First-principles data

F-covered SiO2(0001) (α-quartz, 9.7 F/nm²), etch step (*O)SiF3 + ClF3(g) → *OClF2 + SiF4(g) (ClF3 breaking the last Si-O back bond; once the site has reacted with 1 HF), periodic slab with a lateral area of 1.44 nm²
functional: HSE06-D3(BJ)//r²SCAN+rVV10 with a ωB97M-V cluster correction
remark: not checked against measurements
E_ads = E(surface + reactant) − E(surface) − E(reactant): -0.18 eV
ΔE (separated reactants → separated products): 0.12 eV
energy of reaction from infinitely separated reactants to surface-bound products prior to desorption: -0.10 eV

clean Ge(001)-2×1, reaction SiCl4(g) → SiCl3* + Cl* (dissociative adsorption; the two halves go to neighbouring atoms of two dimers in one row) at whichever two nearby dimer atoms give the lowest path (bare Ge and bare Ge), 2.56 nm² cell
functional: r²SCAN+rVV10
remark: not checked against measurements
adsorption energy before reaction, E(adsorbed) − E(separated): -0.43 eV
reaction energy from separated reactants to product: -1.53 eV
E_rxn at the most stable site found (product vs. separated reactants): -1.74 eV

silicon (100)-(2×1) with a single fluorine on each dimer atom, etch step (*Si)GeF3 + F2(g) → *SiF + GeF4(g) (F2 breaking the last Ge-Si back bond; once the site has reacted with 2 F2; Ge in place of the reacting Si atom), lateral cell area of 1.18 nm²
functional: rev-vdW-DF2//r²SCAN+rVV10
remark: not checked against measurements
E_ads of the reactant prior to reaction (more negative = stronger binding): -0.10 eV

NH2/NH-terminated β-Si3N4(0001) (6.0 and 6.0 nm⁻², respectively), reaction Al-N-H* + AlMe3 → Al-N-AlMe2* + CH4 (next cycle's ligand exchange; following N-H* + AlMe3 → N-AlMe2* + CH4 and then N-AlMe2* + NH3 → N-AlMe(NH2)* + CH4 and then N-AlMe(NH2)* + NH3 → N-Al(NH2)2* + CH4; the grafted Al is bonded to one N and two NH2 of the surface), periodic cell with a 1.50 nm² cross section
functional: rev-vdW-DF2//r²SCAN+rVV10
remark: not checked against measurements
E(pre-reaction complex) − E(surface) − E(gas-phase reactant): -1.62 eV